Relaxed structures from a DFT study of Zn on Hf's site near the interface of amorphous HfO2 on amorphous In3GaZn2O8

They can include metastable forms and reference structures, such as a clean host or a free molecule. Learned potentials proposed many of the starting structures, and made any amorphous part.

A periodic cell (Ga10Hf39In30O160Zn21, charge +2), relaxed in r2SCAN:
260
Lattice="11 0 0 0 11 0 0 0 26.6804" pbc="T T T"
O 4.373 5.707 0.314
In 1.742 9.229 0.275
O 5.092 10.972 0.504
Ga 0.842 4.056 0.741
O 3.493 8.232 0.72
In 9.628 1.804 0.943
O 10.518 5.368 0.899
Zn 5.07 1.844 1.067
O 0.413 7.756 1.117
O 7.012 5.266 1.411
Zn 6.913 7.36 1.426
O 7.446 9.627 1.473
O 8.86 7.307 1.553
In 9.64 9.359 1.789
O 0.581 2.587 1.906
O 0.727 10.175 1.925
In 1.882 0.929 2.015
O 1.948 5.016 1.994
In 4.871 9.478 1.961
In 3.675 6.47 2.095
Zn 7.231 0.386 2.261
In 8.89 5.239 2.326
O 3.578 2.137 2.408
Ga 0.748 6.433 2.404
O 9.245 0.378 2.477
O 6.422 2.236 2.51
Zn 5.931 4.089 2.451
O 9.143 3.176 2.763
O 5.402 7.579 2.764
O 3.152 10.387 2.956
Zn 3.033 3.769 3.304
O 2.138 7.304 3.294
O 4.608 4.992 3.474
O 5.819 10.672 3.547
O 10.518 5.886 3.661
In 1.58 9.211 3.743
Zn 4.292 0.849 3.806
O 10.288 9.061 3.892
Zn 7.757 2.391 3.953
In 10.994 3.382 3.966
O 0.717 1.266 4.239
O 7.897 5.613 4.228
In 9.982 0.105 4.51
In 5.779 6.557 4.663
In 9.257 7.357 4.678
O 1.868 3.869 4.828
O 7.293 8.062 4.937
O 8.042 0.669 4.958
In 6.67 9.928 5.346
O 3.549 1.364 5.461
O 9.799 3.627 5.644
O 7.065 3.078 5.665
O 3.873 6.879 5.735
Ga 8.11 4.633 5.829
O 1.898 9.205 5.809
In 1.576 1.282 6.197
In 2.628 5.232 6.218
O 6.317 5.459 6.365
O 4.773 9.707 6.369
O 10.727 0.072 6.517
O 9.928 7.968 6.545
Ga 3.415 8.435 6.593
Zn 5.524 3.582 6.848
Ga 4.29 0.431 6.874
In 7.673 1.44 6.953
Zn 0.343 9.201 6.972
O 7.48 10.376 7.242
O 5.602 1.583 7.429
O 8.833 5.352 7.405
O 3.845 4.184 7.5
O 1.03 5.525 7.47
In 10.554 3.989 7.674
O 2.756 0.364 7.865
O 0.87 2.304 7.922
Ga 9.166 7.087 7.921
O 9.087 2.323 8.126
Zn 6.475 6.043 8.168
O 2.97 8.082 8.395
In 10.352 0.595 8.559
O 6.389 4.077 8.805
O 7.574 7.568 8.754
O 0.537 9.755 8.879
Zn 1.433 6.693 8.978
In 7.069 9.647 9.119
Zn 2.171 2.022 9.332
O 10.419 7.029 9.279
Zn 5.458 1.312 9.428
In 4.388 4.453 9.546
In 2.672 9.908 9.461
O 5.022 10.386 9.608
O 9.083 10.061 9.749
O 7.307 1.278 9.844
O 10.01 4.264 9.809
O 5.359 6.421 9.791
O 4.029 2.451 9.902
In 8.014 3.356 9.858
O 2.703 5.618 10.193
Ga 10.529 8.794 10.262
O 10.465 1.231 10.52
O 2.33 0.513 10.706
In 3.748 7.337 10.733
O 1.342 7.907 10.741
Ga 9.776 5.928 10.781
In 6.975 7.061 11.137
O 1.675 2.998 11.171
O 6.688 9.123 11.221
In 8.595 0.571 11.3
O 8.002 5.272 11.271
O 9.171 7.675 11.323
In 10.644 3.061 11.591
O 3.528 9.184 11.55
Ga 5.157 10.137 11.587
Zn 0.804 0.356 11.814
In 3.571 1.939 11.938
O 8.561 2.745 11.933
O 4.085 4.055 12.146
In 2.094 4.816 12.077
O 10.828 9.676 12.055
O 10.879 5.251 12.16
O 5.448 0.919 12.251
O 5.185 6.806 12.498
In 1.32 8.315 12.798
O 10.806 1.439 13.101
Zn 8.141 4.298 13.076
In 9.111 8.747 13.123
O 8.232 10.74 13.166
Ga 4.966 5.145 13.303
O 2.207 6.454 13.432
O 2.568 0.947 13.52
O 5.195 9.876 13.638
O 1.178 3.843 13.924
O 6.448 4.273 13.918
O 7.608 7.592 13.922
O 10.634 7.536 13.95
Zn 5.762 8.041 13.976
Hf 6.287 0.505 14.229
Hf 0.1 5.6 14.276
Zn 3.372 10.327 14.319
Zn 9.595 0.768 14.492
Hf 1.153 1.949 14.676
O 9.238 4.981 14.708
O 2.197 8.774 14.681
O 4.203 5.314 15.009
O 5.179 2.004 15.099
O 0.387 10.973 15.344
O 7.962 0.655 15.426
Hf 3.042 6.976 15.407
O 10.261 2.34 15.464
Zn 8.103 6.574 15.475
O 4.787 8.019 15.66
Hf 5.803 3.962 15.871
O 1.255 6.017 15.932
O 5.739 10.777 16.096
O 2.404 2.341 16.198
O 3.059 10.739 16.247
Zn 9.369 3.677 16.433
O 6.649 5.671 16.446
O 7.443 2.987 16.57
Hf 1.294 9.79 16.637
Hf 4.274 1.221 16.826
O 7.557 8.088 16.932
Hf 5.736 9.03 17.15
O 9.545 6.214 17.19
O 2.502 7.841 17.336
O 10.81 8.37 17.321
Hf 7.788 1.081 17.38
O 4.482 3.467 17.353
O 0.173 4.083 17.498
O 9.441 10.752 17.658
O 8.869 5.099 17.775
Hf 0.689 6.547 17.833
Hf 2.08 3.337 17.881
Hf 8.993 8.837 18.247
O 5.893 1.312 18.258
O 9.229 2.143 18.346
Hf 6.893 6.224 18.349
O 5.277 7.465 18.45
O 1.256 10.717 18.444
O 4.435 9.955 18.518
O 7.18 10.083 18.504
O 3.338 1.847 18.657
O 2.165 5.185 18.754
O 0.899 2.18 19.125
Hf 10.462 0.566 19.247
O 6.064 4.764 19.234
Hf 5.217 2.99 19.431
Hf 10.206 3.673 19.415
Hf 3.546 8.2 19.378
O 10.696 5.825 19.541
O 8.31 7.244 19.463
O 1.431 7.693 19.7
O 10.003 9.489 19.939
Hf 5.899 10.713 20.042
Hf 2.487 0.672 20.091
O 6.812 2.39 20.463
O 8.648 4.495 20.464
O 4.501 1.049 20.714
O 9.84 1.978 20.736
Hf 1.536 5.767 20.707
O 3.601 6.609 20.663
O 2.672 9.69 20.712
O 5.059 9.059 20.896
O 0.616 0.176 21.009
O 4.266 3.708 21.097
O 0.494 3.982 21.066
Hf 9.269 6.308 21.086
Hf 0.648 9.07 21.197
O 7.32 10.636 21.402
O 2.296 1.914 21.721
Hf 7.576 3.441 21.919
O 0.085 6.957 21.865
Hf 0.314 2.111 22.128
O 8.052 7.579 22.087
Hf 4.42 5.486 22.211
O 6.437 5.157 22.319
Hf 4.162 2.141 22.638
O 2.278 5.618 22.568
Hf 3.897 9.115 22.591
Hf 8.193 9.496 22.675
O 1.952 8.545 22.803
O 10.217 9.388 22.785
O 8.875 5.248 22.95
O 4.18 0.02 23.1
O 6.229 2.351 23.186
O 8.937 2.562 23.261
O 4.813 7.345 23.251
O 4.069 4.04 23.607
O 0.612 0.646 23.735
O 0.462 3.234 23.831
Hf 7.28 6.531 23.764
Hf 1.37 6.86 23.849
O 7.265 8.594 24.264
O 8.614 10.878 24.259
Hf 9.73 4.19 24.535
Hf 7.53 1.684 24.644
O 3.232 1.832 24.555
Hf 10.511 10.22 24.701
O 3.765 9.172 24.841
O 6.136 0.171 24.899
O 10.953 5.878 24.89
O 5.783 5.771 24.974
O 2.821 6.291 25.065
O 0.596 8.477 25.243
Hf 4.133 0.101 25.25
Hf 1.187 1.867 25.283
O 8.467 6.18 25.4
O 8.042 3.483 25.457
Hf 3.864 4.283 25.584
Hf 4.519 7.358 25.581
Hf 7.286 9.874 26.07
O 10.853 0.528 26.211
O 10.597 3.094 26.19
O 9.291 9.11 26.206
O 5.299 3.114 26.335
O 2.177 3.488 26.283
Zn 6.753 4.639 26.294
Hf 10.045 7.084 26.342
O 2.401 0.287 26.508
O 7.932 0.939 26.63
O 6.057 8.266 26.571

A periodic cell (Ga10Hf39In30O160Zn21, charge +1, net moment 1 μB), relaxed in r2SCAN:
260
Lattice="11 0 0 0 11 0 0 0 26.6804" pbc="T T T"
O 4.369 5.712 0.313
In 1.74 9.228 0.268
O 5.089 10.973 0.499
Ga 0.839 4.055 0.739
O 3.49 8.235 0.72
In 9.624 1.804 0.939
O 10.516 5.368 0.898
Zn 5.08 1.841 1.07
O 0.414 7.754 1.111
O 7.012 5.262 1.41
Zn 6.908 7.355 1.42
O 8.857 7.309 1.548
O 7.439 9.638 1.473
In 9.631 9.361 1.787
O 0.584 2.585 1.904
O 0.722 10.176 1.915
In 1.884 0.928 2.001
O 1.947 5.019 1.986
In 4.878 9.479 1.958
In 3.674 6.473 2.095
Zn 7.234 0.382 2.297
In 8.891 5.242 2.326
O 3.579 2.135 2.41
Ga 0.747 6.433 2.4
O 9.251 0.381 2.477
O 6.428 2.238 2.507
Zn 5.934 4.088 2.456
O 9.148 3.178 2.756
O 5.4 7.579 2.762
O 3.148 10.385 2.945
Zn 3.034 3.77 3.299
O 2.135 7.308 3.29
O 4.607 4.994 3.468
O 5.806 10.67 3.557
O 10.518 5.893 3.659
In 1.573 9.215 3.734
Zn 4.277 0.843 3.814
O 10.285 9.06 3.889
Zn 7.763 2.407 3.956
In 10.995 3.377 3.97
O 0.714 1.263 4.245
O 7.898 5.612 4.223
In 9.977 0.104 4.511
In 5.778 6.56 4.666
In 9.255 7.354 4.678
O 1.867 3.883 4.815
O 8.036 0.667 4.947
O 7.296 8.072 4.911
In 6.666 9.927 5.352
O 3.535 1.349 5.47
O 9.793 3.629 5.639
O 7.057 3.08 5.657
O 3.861 6.882 5.723
Ga 8.094 4.638 5.836
O 1.889 9.219 5.8
In 1.567 1.251 6.209
In 2.621 5.231 6.224
O 6.327 5.48 6.363
O 4.77 9.7 6.371
O 10.712 0.062 6.519
O 9.922 7.96 6.548
Ga 3.403 8.436 6.584
Ga 4.285 0.422 6.886
In 7.66 1.442 6.944
Zn 5.512 3.582 6.859
Zn 0.338 9.193 6.975
O 7.489 10.372 7.239
O 5.599 1.568 7.432
O 8.836 5.343 7.412
O 3.83 4.189 7.508
O 1.018 5.527 7.466
In 10.554 3.983 7.67
O 2.75 0.345 7.875
O 0.863 2.291 7.922
Ga 9.168 7.076 7.929
O 9.078 2.322 8.116
Zn 6.458 6.046 8.168
O 2.948 8.081 8.375
In 10.33 0.587 8.562
O 6.383 4.078 8.81
O 7.574 7.562 8.76
O 0.525 9.753 8.877
Zn 1.444 6.698 8.97
In 7.064 9.646 9.118
Zn 2.163 2.007 9.337
O 10.425 7.025 9.284
Zn 5.456 1.305 9.43
In 4.376 4.452 9.545
In 2.661 9.886 9.48
O 5.018 10.378 9.614
O 7.307 1.266 9.839
O 10.011 4.255 9.809
O 5.345 6.425 9.794
O 9.075 10.052 9.752
O 4.024 2.446 9.898
In 8.013 3.347 9.851
O 2.697 5.625 10.202
Ga 10.523 8.791 10.264
O 10.448 1.225 10.518
O 2.323 0.502 10.715
O 1.359 7.939 10.736
Ga 9.779 5.917 10.781
In 3.75 7.323 10.789
In 6.979 7.054 11.121
O 1.675 2.995 11.166
O 6.689 9.109 11.217
In 8.585 0.566 11.311
O 8.002 5.265 11.264
O 9.174 7.663 11.325
In 10.642 3.048 11.591
O 3.542 9.184 11.576
Ga 5.17 10.134 11.594
Zn 0.786 0.351 11.815
In 3.575 1.93 11.934
O 8.553 2.739 11.925
O 4.088 4.054 12.137
In 2.093 4.808 12.081
O 10.814 9.671 12.058
O 5.459 0.916 12.249
O 10.881 5.244 12.162
O 5.199 6.8 12.505
In 1.313 8.322 12.803
O 10.825 1.463 13.113
Zn 8.136 4.293 13.067
In 9.1 8.743 13.123
O 8.216 10.722 13.162
Ga 4.969 5.136 13.304
O 2.221 6.466 13.414
O 2.604 0.952 13.533
O 5.225 9.875 13.652
O 1.202 3.856 13.928
O 6.446 4.256 13.915
O 10.634 7.532 13.95
O 7.622 7.572 13.937
Zn 5.784 8.035 13.988
Hf 6.312 0.511 14.231
Hf 0.096 5.598 14.279
Zn 3.396 10.324 14.316
Zn 9.657 0.744 14.533
Hf 1.186 1.96 14.668
O 9.241 4.957 14.685
O 2.207 8.778 14.678
O 4.198 5.317 15.002
O 5.175 1.999 15.096
O 0.409 10.967 15.337
O 7.996 0.71 15.406
Hf 3.049 6.981 15.403
O 10.344 2.352 15.543
Zn 8.133 6.567 15.498
O 4.793 8.026 15.662
Hf 5.801 3.961 15.873
O 1.267 6.019 15.921
O 5.795 10.796 16.122
O 2.424 2.347 16.205
O 3.091 10.732 16.248
Zn 9.306 3.689 16.405
O 6.646 5.675 16.436
O 7.4 2.976 16.596
Hf 1.317 9.784 16.637
Hf 4.284 1.227 16.829
O 7.557 8.095 16.933
O 9.555 6.259 17.192
Hf 5.741 9.03 17.157
O 2.514 7.845 17.333
O 10.837 8.379 17.307
Hf 7.773 1.066 17.369
O 4.489 3.471 17.361
O 0.194 4.126 17.522
O 9.436 10.74 17.645
O 8.859 5.107 17.79
Hf 0.673 6.526 17.823
Hf 2.076 3.348 17.883
Hf 9.013 8.814 18.232
O 5.884 1.305 18.28
O 9.215 2.135 18.338
Hf 6.919 6.21 18.344
O 1.265 10.718 18.44
O 5.286 7.462 18.451
O 4.436 9.953 18.526
O 7.186 10.078 18.518
O 3.337 1.856 18.663
O 2.185 5.197 18.762
O 0.888 2.182 19.109
Hf 10.459 0.569 19.23
O 6.069 4.768 19.241
Hf 5.216 2.995 19.429
Hf 10.188 3.682 19.388
Hf 3.55 8.192 19.368
O 10.694 5.832 19.55
O 8.306 7.253 19.475
O 1.431 7.692 19.7
O 10.011 9.486 19.928
Hf 5.904 10.718 20.042
Hf 2.487 0.67 20.084
O 6.808 2.394 20.47
O 8.647 4.496 20.478
O 4.498 1.051 20.719
O 9.834 1.974 20.723
Hf 1.535 5.767 20.7
O 3.604 6.62 20.676
O 2.675 9.689 20.709
O 5.066 9.063 20.902
O 0.615 0.178 20.998
O 4.264 3.713 21.099
O 0.489 3.981 21.052
Hf 9.267 6.31 21.083
Hf 0.649 9.071 21.186
O 7.318 10.648 21.413
O 2.292 1.917 21.714
Hf 7.57 3.447 21.919
O 0.083 6.96 21.871
Hf 0.307 2.117 22.108
O 8.049 7.58 22.093
Hf 4.416 5.489 22.212
O 6.432 5.162 22.324
Hf 4.158 2.142 22.632
O 2.273 5.615 22.566
Hf 3.896 9.116 22.583
Hf 8.19 9.497 22.675
O 1.951 8.547 22.801
O 10.214 9.391 22.779
O 8.87 5.255 22.958
O 4.176 0.02 23.1
O 6.222 2.353 23.189
O 8.933 2.564 23.256
O 4.811 7.349 23.257
O 4.064 4.042 23.609
O 0.608 0.648 23.727
O 0.454 3.235 23.823
Hf 7.277 6.536 23.767
Hf 1.364 6.862 23.84
O 7.264 8.598 24.268
O 8.614 10.88 24.256
O 3.225 1.831 24.55
Hf 9.727 4.192 24.531
Hf 7.529 1.684 24.638
Hf 10.509 10.223 24.692
O 3.758 9.176 24.843
O 6.134 0.172 24.896
O 10.949 5.881 24.889
O 5.778 5.771 24.976
O 2.817 6.294 25.062
Hf 4.13 0.103 25.246
O 0.591 8.479 25.238
Hf 1.181 1.871 25.272
O 8.037 3.487 25.45
O 8.461 6.186 25.407
Hf 3.861 4.288 25.583
Hf 4.514 7.362 25.578
Hf 7.282 9.881 26.076
O 10.852 0.532 26.203
O 10.594 3.097 26.188
O 9.289 9.115 26.206
O 5.292 3.116 26.339
O 2.172 3.49 26.277
Zn 6.749 4.638 26.293
Hf 10.042 7.088 26.341
O 2.398 0.289 26.505
O 7.934 0.945 26.617
O 6.051 8.269 26.571

A periodic cell (Ga10Hf39In30O160Zn21), relaxed in r2SCAN:
260
Lattice="11 0 0 0 11 0 0 0 26.6804" pbc="T T T"
O 4.378 5.728 0.316
In 1.743 9.222 0.253
O 5.096 10.983 0.488
Ga 0.84 4.058 0.735
O 3.498 8.243 0.714
In 9.632 1.806 0.933
O 10.514 5.371 0.902
Zn 5.093 1.841 1.078
O 0.419 7.755 1.105
O 7.029 5.262 1.4
Zn 6.905 7.347 1.409
O 8.854 7.316 1.533
O 7.433 9.661 1.471
In 9.619 9.367 1.781
In 1.902 0.93 1.946
O 0.595 2.581 1.901
In 4.887 9.488 1.944
O 0.71 10.188 1.889
O 1.951 5.034 1.968
In 3.67 6.49 2.094
Zn 7.236 0.394 2.324
In 8.897 5.249 2.34
O 3.586 2.135 2.415
Zn 5.933 4.098 2.437
Ga 0.744 6.436 2.4
O 9.25 0.39 2.474
O 6.451 2.254 2.498
O 9.163 3.184 2.761
O 5.404 7.587 2.755
O 3.139 10.39 2.913
Zn 3.037 3.781 3.284
O 2.127 7.328 3.28
O 4.613 5.003 3.454
O 5.784 10.683 3.552
O 10.508 5.924 3.66
In 1.544 9.237 3.695
Zn 4.233 0.829 3.839
O 10.262 9.064 3.88
Zn 7.764 2.441 3.966
In 0.005 3.346 3.991
O 7.89 5.609 4.236
O 0.693 1.249 4.274
In 9.949 0.099 4.517
In 5.769 6.564 4.668
In 9.246 7.359 4.694
O 1.864 3.943 4.775
O 8.009 0.679 4.932
O 7.287 8.082 4.891
In 6.641 9.93 5.341
O 3.499 1.317 5.5
O 9.78 3.62 5.639
O 7.043 3.092 5.674
O 3.831 6.903 5.68
O 1.85 9.312 5.754
Ga 8.083 4.644 5.859
In 1.537 1.105 6.241
In 2.607 5.243 6.23
O 6.32 5.509 6.381
O 4.751 9.698 6.355
O 10.645 0.01 6.532
Ga 3.35 8.463 6.528
O 9.914 7.914 6.577
Ga 4.272 0.408 6.923
In 7.649 1.433 6.941
Zn 5.504 3.589 6.898
Zn 0.332 9.153 6.999
O 7.481 10.36 7.219
O 5.588 1.569 7.425
O 8.829 5.3 7.443
O 3.831 4.24 7.526
O 0.998 5.501 7.471
In 10.56 3.946 7.675
O 2.742 0.287 7.915
O 0.838 2.224 7.921
Ga 9.16 7.027 7.966
O 9.068 2.301 8.122
Zn 6.364 6.06 8.197
O 2.803 8.098 8.257
In 10.303 0.548 8.588
O 6.344 4.078 8.828
O 7.55 7.543 8.77
O 0.493 9.737 8.885
Zn 1.452 6.718 8.96
In 7.041 9.657 9.105
Zn 2.146 1.932 9.337
O 10.412 6.975 9.324
Zn 5.445 1.316 9.434
In 2.642 9.789 9.543
In 4.328 4.468 9.591
O 5.024 10.387 9.589
O 7.305 1.201 9.794
In 7.99 3.324 9.832
O 10.014 4.215 9.819
O 5.276 6.452 9.847
O 9.057 9.991 9.77
O 4.001 2.433 9.879
O 2.654 5.686 10.204
Ga 10.51 8.762 10.29
O 10.422 1.126 10.564
O 2.303 0.457 10.742
Ga 9.771 5.851 10.836
O 1.296 8.008 10.768
In 6.996 7.066 11.04
O 1.659 2.985 11.106
O 7.969 5.234 11.219
In 3.755 7.21 11.158
O 6.702 9.129 11.219
In 8.527 0.5 11.321
O 9.172 7.608 11.369
O 3.586 9.189 11.543
In 10.617 2.971 11.552
Ga 5.182 10.158 11.574
Zn 0.797 0.314 11.899
In 3.543 1.948 11.923
O 8.502 2.685 11.88
O 4.096 4.111 12.031
In 2.042 4.814 12.037
O 5.462 0.946 12.244
O 10.832 5.107 12.25
O 10.772 9.653 12.193
O 5.402 6.765 12.574
In 1.188 8.176 12.868
Zn 8.001 4.233 13.002
O 2.644 6.63 13.135
O 10.843 1.513 13.163
In 9.133 8.646 13.191
O 8.195 10.684 13.195
Ga 4.939 5.111 13.305
O 2.581 1.017 13.544
O 5.193 9.932 13.667
O 1.51 3.922 13.862
O 6.325 4.086 13.907
O 10.627 7.268 13.969
Zn 5.781 8.106 13.996
Hf 6.328 0.556 14.231
O 7.616 7.779 14.153
Zn 3.333 10.355 14.263
Zn 9.683 0.568 14.43
Hf 10.949 5.208 14.44
O 8.929 5.015 14.557
Hf 1.164 2.088 14.704
O 2.115 8.802 14.688
O 4.176 5.324 15.004
O 5.111 1.951 15.155
O 8.069 0.983 15.338
O 10.603 3.248 15.33
Hf 3.048 7.018 15.37
O 0.362 0.147 15.457
Zn 8.113 6.559 15.521
O 4.785 8.045 15.672
O 1.3 5.998 15.838
Hf 5.691 3.964 15.885
O 5.96 10.797 16.149
Zn 8.979 3.635 16.235
O 3.124 10.67 16.231
O 2.406 2.296 16.282
O 6.608 5.641 16.448
Hf 1.292 9.808 16.631
O 7.233 2.967 16.72
Hf 4.264 1.162 16.874
O 7.57 8.037 17.007
O 9.623 6.172 17.101
Hf 5.774 9.009 17.169
Hf 7.75 1.021 17.33
O 2.527 7.824 17.314
O 10.861 8.366 17.287
O 4.423 3.505 17.413
O 9.438 10.716 17.615
O 0.374 4.259 17.685
O 8.906 5.038 17.749
Hf 0.735 6.47 17.788
Hf 2.168 3.387 17.94
O 9.268 2.13 18.218
Hf 9.056 8.791 18.238
O 5.879 1.276 18.307
Hf 6.951 6.183 18.344
O 1.29 10.701 18.442
O 5.308 7.449 18.466
O 4.458 9.955 18.504
O 7.213 10.068 18.536
O 3.373 1.831 18.7
O 2.328 5.283 18.817
O 0.918 2.171 19.103
Hf 10.476 0.585 19.192
Hf 10.205 3.709 19.299
O 6.081 4.769 19.277
Hf 5.242 2.989 19.438
Hf 3.567 8.189 19.359
O 8.34 7.23 19.47
O 10.717 5.889 19.552
O 1.462 7.719 19.712
O 10.031 9.489 19.923
Hf 5.933 10.737 20.044
Hf 2.493 0.677 20.108
O 6.84 2.379 20.461
O 8.67 4.503 20.456
O 4.518 1.058 20.748
O 9.829 1.981 20.662
Hf 1.558 5.788 20.69
O 3.637 6.697 20.747
O 2.698 9.703 20.716
O 5.093 9.085 20.895
O 0.614 0.193 20.99
O 0.495 3.996 21.014
O 4.283 3.716 21.105
Hf 9.301 6.306 21.072
Hf 0.672 9.079 21.178
O 7.341 10.665 21.423
O 2.295 1.932 21.726
Hf 7.6 3.455 21.893
O 0.105 6.973 21.891
Hf 0.292 2.143 22.064
O 8.066 7.578 22.082
Hf 4.435 5.49 22.218
O 6.45 5.161 22.324
Hf 4.17 2.143 22.633
O 2.288 5.605 22.566
Hf 3.921 9.106 22.568
Hf 8.21 9.492 22.663
O 1.972 8.553 22.804
O 10.23 9.396 22.775
O 8.887 5.255 22.949
O 4.181 0.013 23.099
O 6.24 2.356 23.173
O 8.961 2.562 23.223
O 4.86 7.353 23.271
O 4.083 4.043 23.619
O 0.605 0.662 23.707
O 0.459 3.248 23.801
Hf 7.285 6.54 23.755
Hf 1.372 6.864 23.823
O 8.629 10.881 24.244
O 7.288 8.603 24.265
O 3.232 1.829 24.547
Hf 9.74 4.205 24.518
Hf 7.55 1.681 24.607
Hf 10.524 10.233 24.679
O 3.77 9.173 24.841
O 6.145 0.18 24.886
O 10.966 5.883 24.893
O 5.796 5.771 24.982
O 2.833 6.3 25.052
Hf 4.139 0.1 25.236
Hf 1.184 1.887 25.241
O 0.595 8.483 25.23
O 8.043 3.487 25.415
O 8.475 6.185 25.393
Hf 3.867 4.302 25.589
Hf 4.529 7.365 25.573
Hf 7.294 9.894 26.069
O 10.865 0.55 26.186
O 10.6 3.108 26.18
O 9.299 9.127 26.206
O 2.176 3.495 26.272
Zn 6.766 4.629 26.284
Hf 10.046 7.092 26.337
O 5.291 3.135 26.363
O 2.404 0.283 26.493
O 7.951 0.955 26.594
O 6.063 8.28 26.567
